DFT results

crystal & system & functional & remark & result \\
\hline
amorphous In-Ga-Zn-O (In:Ga:Zn = 1:2:1) & O atom (bonded to 3 Ga at 1.84 to 1.88 Å), melt-quench model no. 4, without defects & LAK on r2SCAN geometries & such values missed their lab check; a learned potential made the glass & quadrupole coupling C_Q of ¹⁷O 5.33 MHz \\
amorphous In-Ga-Zn-O (In:Ga:Zn = 1:1:2) & O atom (bonded to 2 In and 2 Zn; 3.44 Å from the defect) at interstitial H (charge -1; as H on metal; nearest metals Zn at 1.6 Å, Zn at 1.9 Å, Zn at 2.6 Å, Ga at 2.8 Å and Zn at 3.2 Å) & r²SCAN & such values missed their lab check; a learned potential made the glass; usually not the lowest form at this charge; the sign means little, as η is near 1 & quadrupole coupling C_Q of ¹⁷O -1.25 MHz; field-gradient asymmetry η 0.96 \\
amorphous In-Ga-Zn-O (In:Ga:Zn = 2:1:2) & O atom (bonded to 2 In and 1 Ga; 2.77 Å from the defect) at interstitial H (charge -1; as a hydroxyl; nearest metals In at 2.6 Å, In at 2.6 Å, Zn at 2.7 Å, Zn at 2.8 Å and Zn at 3.0 Å) & LAK on r2SCAN geometries & such values missed their lab check; a learned potential made the glass; it may ionize in a larger cell; metals trap two of the electrons, and in HSE06 such forms are almost never as stable as charge +1; includes a lasting rearrangement of the glass & quadrupole coupling C_Q of ¹⁷O 5.52 MHz \\
amorphous In-Zn mixed oxide with a molar In-to-Zn ratio of 5:1 & O atom (bonded to 3 In and 1 Zn; 2.90 Å from the defect) at an O vacancy (charge 0; the missing O was bonded to 1 In and 2 Zn; nearest metals In at 1.7 Å, Zn at 1.7 Å, Zn at 2.6 Å, In at 3.5 Å and In at 3.6 Å) & r²SCAN & such values missed their lab check; a learned potential made the glass & quadrupole coupling C_Q of ¹⁷O -2.15 MHz; field-gradient asymmetry η 0.53 \\